{"formula": "cassiterite (tin dioxide)", "case": "oxygen vacancy next to a substitutional gallium impurity at the tin site, charge +2, spin 1/2, about Cs symmetry, nucleus: O with 1 Ga at 1.96 Å and 2 Sn at 2.11 Å, 2.74 Å from the atom with the most spin, mean of 2 alike", "xc": "PBEsol on HSE06 geometries", "isotropic ¹⁷O hyperfine coupling a [MHz]": -2.74, "axial ¹⁷O hyperfine coupling b (A∥ = a + 2b) [MHz]": -9.39, "quadrupole coupling eQVzz/h of ¹⁷O [MHz]": 5.69, "net spin on the atom (in its Voronoi cell) [electrons]": 0.060}
{"formula": "an As vacancy near the interface of pseudomorphic In0.5Ga0.5As on InP(001)", "case": "6.6 Å into the In0.5Ga0.5As from interface 1, at a site bonded to 2 Ga + 2 In", "xc": "TASK", "remark": "one site in one model; a metastable level in HSE06; the same calculation in HSE06 missed its lab check", "transition level above valence band of In0.5Ga0.5As (+1/0) [eV]": 0.68}
{"formula": "(110) surface of MgF2", "case": "ligand transfer F* + HBr → Br* + HF, which hands Br to a top Mg atom (originally bonded to 5 F), 1.58 nm² slab cell", "xc": "r2SCAN+rVV10", "remark": "not checked against measurements", "adsorption energy before reaction (negative if bound) [eV]": -0.86}
{"formula": "Sc_Co in FM Co(0001) (site depth 1.9 Å)", "xc": "rev-vdW-DF2", "remark": "this method missed its lab check on pure metals", "substitution energy (Sc taken from solid Sc, Co returned to ferromagnetic solid Co) [eV]": 0.04, "segregation energy (from the like site 4.0 Å deep, negative if this site is favored) [eV]": -0.06}
{"formula": "amorphous InZnO_x (In/Zn = 1/3)", "case": "Zn atom (neighbours O at 1.83, 1.85 and 1.88 Å; nearest metal Zn at 2.79 Å; 2.27 Å from the defect) at an O vacancy (charge +2; the missing O was bonded to 2 In and 2 Zn; nearest metals Zn at 2.3 Å, Zn at 2.4 Å, In at 2.5 Å, In at 2.6 Å and Zn at 2.9 Å)", "xc": "LAK on r2SCAN geometries", "remark": "such values missed their lab check; a learned potential made the glass", "quadrupole coupling C_Q of ⁶⁷Zn [MHz]": 64.1, "field-gradient asymmetry η": 0.17}
{"formula": "amorphous InGaO_x (In/Ga = 1/5)", "case": "O atom (bonded to 3 Ga; 3.08 Å from the defect) at interstitial H (charge -1; as a hydroxyl; nearest metals Ga at 2.2 Å, Ga at 2.3 Å, Ga at 2.3 Å, Ga at 2.6 Å and Ga at 2.7 Å)", "xc": "r²SCAN", "remark": "such values missed their lab check; a learned potential made the glass; metals trap two of the electrons, and in HSE06 such forms are almost never as stable as charge +1; includes a lasting rearrangement of the glass", "quadrupole coupling C_Q of ¹⁷O [MHz]": 4.23, "field-gradient asymmetry η": 0.69}
{"formula": "(101)-oriented alpha-cristobalite SiO2 with 4.9 Q3 Si-OH surface sites per nm²", "case": "band of the O-H stretch of hydrogen-bonded OH bonded to Si (one mode per cell) at the reacting site after the step O-H* + HfCl4 → O-HfCl3* + HCl, 1.6 nm² per periodic cell", "xc": "rev-vdW-DF2", "remark": "the product may have lower forms", "mean length of the stretching bonds [Å]": 0.981}
{"formula": "bare GaN(10-10) surface", "case": "surface N atom (bonded to 3 Ga, and to Al of the adsorbate; 0.1 Å above the adsorbate-free surface's top heavy atom) beside intact adsorbed AlMe2(OiPr), adsorbed at a surface density of 1.01 × 10¹⁴ per cm²", "xc": "r2SCAN on r2SCAN+rVV10 geometries", "remark": "at best metastable, as a reacted form is lower", "Bader charge of N (ground state) [e]": -1.74, "Bader charge of N (with the core hole, counting its charge) [e]": -1.43}
{"formula": "product complex of the gas-phase ligand exchange Pt(MeCp)(CH3)3 + TiCl4 → Pt(MeCp)(CH3)2Cl + Ti(CH3)Cl3", "case": "singlet state", "xc": "r2SCAN-D4//ωB97X-D3(BJ)", "remark": "not checked against measurements", "enthalpy at 298 K relative to the separated reactants [kJ/mol]": 48.5}
{"formula": "C_Se–V_Se complex with both defects in the same Se plane of free-standing monolayer 2H-MoSe2", "xc": "rev-vdW-DF2", "remark": "such values missed their lab check", "transition level above valence band (+1/0) [eV]": -0.27, "transition level below conduction band (+1/0) [eV]": 1.76, "transition level relative to the vacuum level (+1/0) [eV]": -5.80, "transition level above valence band (0/-1) [eV]": 0.98, "transition level below conduction band (0/-1) [eV]": 0.52, "transition level relative to the vacuum level (0/-1) [eV]": -4.56}
{"formula": "reactant complex of the gas-phase ligand exchange Cu(P(CH3)3)Cp + Al(CH3)3 → Cu(P(CH3)3)(CH3) + Al(CH3)2Cp", "case": "singlet state", "xc": "r2SCAN-D4//ωB97X-D3(BJ)", "remark": "not checked against measurements", "enthalpy at 298 K relative to the separated reactants [kJ/mol]": -39.5}
{"formula": "amorphous In-Ga-Zn-O (In:Ga:Zn = 5:1:6)", "case": "In atom (bonded to 5 O; 2.61 Å from the defect) at an O vacancy with one H 2.5 Å away (charge -1; as H on metal; the missing O was bonded to 2 In and 2 Zn; the metals nearest to the vacant site are In at 1.6 Å, In at 1.9 Å, In at 2.5 Å, Zn at 2.5 Å and Zn at 2.8 Å)", "xc": "LAK on r2SCAN geometries", "remark": "such values missed their lab check, which had only other elements; a learned potential made the glass; it may ionize in a larger cell; metals trap two of the electrons, and in HSE06 such forms are almost never as stable as charge +1; includes a lasting rearrangement of the glass", "quadrupole coupling C_Q of ¹¹⁵In [MHz]": -160}
{"formula": "silicon (100) surface in the 2×1 reconstruction with one chlorine atom at each end of every dimer", "case": "etch step (*Si)SiCl3 + H2O(g) → *SiH + SiCl3(OH)(g) (H2O breaking the last Si-Si back bond; once the site has reacted with 2 Cl2), A_cell = 1.18 nm²", "xc": "r2SCAN+rVV10", "remark": "includes the strain of a crowded layer; its k-points omit Γ, so the gap may be too wide; may include the relief of strain in an etched pit", "highest occupied level of the slab (after the step, with any gaseous product gone, relative to vacuum) [eV]": -6.24, "lowest unoccupied level of the slab (after the step, with any gaseous product gone, relative to vacuum) [eV]": -4.56}
{"formula": "wurtzite ZnO with 25% Co on the cation sublattice", "case": "fully relaxed, single Zn36Co12O48 SQS", "xc": "HSE06", "remark": "not checked against measurements; an electronic state is unsure", "electromechanical coupling kt² [%]": 6.6}
{"formula": "bare monoclinic ZrO2(-111)", "case": "F atom (bonded to Xe) of intact adsorbed XeF2, coverage 0.75 per nm²", "xc": "HSE06 ΔSCF on r2SCAN+rVV10 geometries", "remark": "its lab check passed, but had no case like this; at best metastable, as a reacted form is lower; less sure, as electrons probably drifted into a level that the hole pulls down", "core-level F 1s binding energy (from the vacuum level of the adsorbate-free surface, calibrated to one measured line) [eV]": 690.47}
{"formula": "zinc-blende SiGe", "case": "substitutional phosphorus impurity at the silicon site next to a substitutional phosphorus impurity at the germanium site, an ordered alloy, charge 0, C3v symmetry, local vibrational mode: the only one, 2-fold degenerate", "xc": "r²SCAN", "share of the mode's kinetic energy (on the defect's P nearest to Si)": 0.49, "share of the mode's kinetic energy (on a Si 2.25 Å from the defect's P, the highest in share of 3 such)": 0.16, "share of the mode's kinetic energy (on a Si 2.25 Å from the defect's P, the 2nd highest in share of 3 such)": 0.16, "share of the mode's kinetic energy (on a Si 2.25 Å from the defect's P, the 3rd highest in share of 3 such)": 0.16}
{"formula": "the reaction chd* → cyclo[CH2CHCHCHCHCH]* + H* on Rh(111) precovered with 11.9 H per nm²", "case": "1.01 nm² cell, chd: 1,3-cyclohexadiene", "xc": "optB88-vdW//rev-vdW-DF2", "remark": "the same calculation in rev-vdW-DF2 missed its lab check on clean surfaces' barriers; any barrier to entering the layer is left out", "energy of the transition state relative to the gas-phase reactant [eV]": -1.27}
{"formula": "gaseous Sb(NHMe)3⁻", "case": "doublet, anion of: tris(methylamido)antimony", "xc": "ωB97X-D3(BJ)", "remark": "the ion is at best metastable", "Hirshfeld charge on the Sb atom [e]": 0.09, "least positive Hirshfeld charge on one methylamido ligand [e]": -0.40, "most positive Hirshfeld charge on one methylamido ligand [e]": -0.31, "Hirshfeld spin population on the Sb atom": 0.61, "lowest Hirshfeld spin population on one methylamido ligand": 0.07, "highest Hirshfeld spin population on one methylamido ligand": 0.16}
{"formula": "amorphous InGaZnO4 of low density (5.24 g/cm³)", "case": "Zn atom (bonded to 4 O; 3.77 Å from the defect) at interstitial H (charge +1; as a hydroxyl; nearest metals Zn at 2.5 Å, In at 2.7 Å, Zn at 3.0 Å, Zn at 3.1 Å and Ga at 3.4 Å)", "xc": "r²SCAN", "remark": "not checked against measurements; a learned potential made the glass; includes a lasting rearrangement of the glass; without the cell's charged background, about 0.2 eV higher per unit of positive charge; with the core hole its sign may differ", "initial-state Zn 1s binding-energy shift (relative to its element's mean in the defect-free film) [eV]": -0.26, "initial-state Zn 1s binding-energy shift (relative to the same atom without the defect) [eV]": -0.22}
{"formula": "amorphous In-Ga-Zn-O (In:Ga:Zn = 2:3:1)", "case": "Zn atom (bonded to 5 O; 3.09 Å from the defect) at an O vacancy holding one H (charge -1; as H on metal; the missing O was bonded to 1 In, 2 Ga and 1 Zn; nearest metals Zn at 1.6 Å, Ga at 2.0 Å, Ga at 2.1 Å, In at 2.5 Å and Ga at 2.9 Å)", "xc": "HSE06 on r2SCAN geometries", "remark": "such values missed their lab check; a learned potential made the glass; it may ionize in a larger cell; metals trap two of the electrons, and in HSE06 such forms are almost never as stable as charge +1", "quadrupole coupling C_Q of ⁶⁷Zn [MHz]": 22.4}
{"formula": "α-tin monoxide", "case": "oxygen vacancy next to a substitutional potassium impurity at the tin site, charge +1, atom: Sn with 4 O at 2.14 to 2.50 Å, 4.4 Å from the defect", "xc": "HSE06 ΔSCF on r2SCAN geometries", "remark": "such values missed their lab check, which had only other elements", "core-level Sn 3d binding-energy shift (relative to the perfect crystal) [eV]": 0.26}
{"formula": "reactant complex of the gas-phase abstraction Cu(P(CH3)3)(acac) + NH2 → Cu(CH3C(O)CHC(CH2)O)(P(CH3)3) + NH3", "case": "doublet; acac: acetylacetonate", "xc": "PW6B95-D3(BJ)//ωB97X-D3(BJ)", "remark": "not checked against measurements", "enthalpy at 298 K relative to the separated reactants [kJ/mol]": -109.5}
{"formula": "boron arsenide", "sg": "F-43m", "case": "compressed along the [100] axis, cell otherwise free to relax", "xc": "r²SCAN", "true compressive stress (at 0.8% compressive strain) [GPa]": 2.10, "true compressive stress (at 2% compressive strain) [GPa]": 5.24, "true compressive stress (at 4% compressive strain) [GPa]": 10.4, "true compressive stress (at 6% compressive strain) [GPa]": 15.3, "true compressive stress (at 8% compressive strain) [GPa]": 19.9, "true compressive stress (at 10% compressive strain) [GPa]": 23.8}
{"formula": "rhodium silicide", "sg": "P2_13", "case": "free-standing wire, 1.3 nm across and running along [111],, Rh42Si42 per period, 84 atoms in total", "xc": "r²SCAN", "remark": "partly reconstructed from the ideal cut", "density of states at the Fermi level [states/(eV atom)]": 0.391}